formula, symmetry, case, measured, functional, result
TiO2, #12, -, TiO2 (phase not stated): density 4.26 g/cm³, DFT (PBEsol), density 3.74 g/cm3; decomposition energy ΔE_d (compound minus competing phases) 26 meV/atom
MoN2, #194, -, -, r2SCAN meta-GGA, density 7.27 g/cm3; decomposition energy ΔE_d (compound minus competing phases) 32 meV/atom; cohesive energy of the solid 5.48 eV/atom
KPt2, #227, spin polarisation off, -, r2SCAN meta-GGA, density 12.26 g/cm3; cohesive energy of the solid 4.34 eV/atom; D(E_F) 0.365 per eV per atom
LaIrO5, #2, -, -, r2SCAN meta-GGA, density 6.62 g/cm3; decomposition energy ΔE_d (compound minus competing phases) 147 meV/atom; cohesive energy of the solid 5.26 eV/atom; D(E_F) 0.15 per eV per atom
Ir4B5, #194, -, -, r2SCAN meta-GGA, density 14.63 g/cm3; decomposition energy ΔE_d (compound minus competing phases) 70 meV/atom; cohesive energy of the solid 6.77 eV/atom; D(E_F) 0.38 per eV per atom
Li2Mg5In2O9, Cm, -, -, r2SCAN+rVV10, density 4.79 g/cm3; decomposition energy ΔE_d (compound minus competing phases) 28 meV/atom; cohesive energy of the solid 4.94 eV/atom
Ca4SnSe2S3, #63, -, -, r2SCAN meta-GGA, density 3.59 g/cm3; decomposition energy ΔE_d (compound minus competing phases) 39 meV/atom; cohesive energy of the solid 4.54 eV/atom
MgHg2ZnTe4, #121, -, -, r2SCAN+rVV10, density 6.37 g/cm3; decomposition energy ΔE_d (compound minus competing phases) 14 meV/atom; cohesive energy of the solid 2.31 eV/atom
Ta17Se3S4, P4/nmm, -, -, r2SCAN+rVV10, density 13.40 g/cm3; decomposition energy ΔE_d (compound minus competing phases) 27 meV/atom; cohesive energy of the solid 7.31 eV/atom; D(E_F) 0.61 per eV per atom
FeNiB2, #38, -, -, r2SCAN meta-GGA, density 7.10 g/cm3; decomposition energy ΔE_d (compound minus competing phases) -8 meV/atom; D(E_F) 0.28 per eV per atom
MnRuGa2, #225, -, -, r2SCAN meta-GGA, density 8.90 g/cm3; decomposition energy ΔE_d (compound minus competing phases) 79 meV/atom; cohesive energy of the solid 4.08 eV/atom; D(E_F) 0.46 per eV per atom
Pd8AuZn2, #12, -, -, r2SCAN meta-GGA, density 11.99 g/cm3; decomposition energy ΔE_d (compound minus competing phases) 4 meV/atom; cohesive energy of the solid 3.84 eV/atom; D(E_F) 0.69 per eV per atom